At the r2SCAN level, pyrite-type SnN₂ (remark: without LO-TO splitting) shows a highest phonon wavenumber at q = 0 (without LO–TO splitting) of 882 1/cm.